First-principles data

CH$_3$CH(CH$_3$)NC(CH$_2$)NCH(CH$_2$)CH$_2$ surface species on NiSi(010) with Ni and Si in the outermost layer (axis lengths b < a < c)
functional: rev-vdW-DF2
remark: this method missed its lab check
ΔE$_{form}$ with CH$_4$, NH$_3$ and H$_2$ gases as the energy reference: 5.46 eV

a shorted capacitor of polar (Pca21) Hf0.5Zr0.5O2 (001) between W(110) electrodes, 8 cation planes thick, ordered alloy, bcc W strained to fit the film, single domain, polarization counted from cubic fluorite, with Sn in place of all the outermost cations at its top interface, polarized away from the top interface, at the interface that the polarization points toward
functional: r2SCAN+rVV10
remark: not checked against measurements; an interface reacted
film–electrode spacing, measured from the outermost cations to the first electrode plane: 2.58 Å
buckling of the interfacial electrode plane: 0.34 Å
total Bader charge in the interface-side half of the electrode slab: 0.07 e/nm²
average Bader charge of the film's outermost O atoms: -1.26 e
max. height of film O above the film's terminating cation layer: 0.94 Å

amorphous In-Ga-Zn-O (In:Ga:Zn = 1:4:1), O atom (bonded to 1 In, 2 Ga and 1 Zn at 1.85 to 2.24 Å), undefected host, quenched structure no. 3
functional: r2SCAN with semicore states
remark: such values missed their lab check; a learned potential made the glass
¹⁷O quadrupole coupling constant (C_Q): -2.02 MHz

zirconium disilicide in Cmcm, no. 63, vacancy-mediated migration of platinum, on Zr's site, paired with a Zr vacancy, axes c < a < b
functional: optB86b-vdW on r2SCAN geometries
remark: the same calculation in r2SCAN missed its lab check
diffusion activation energy at constant vacancy concentration: 3.33 eV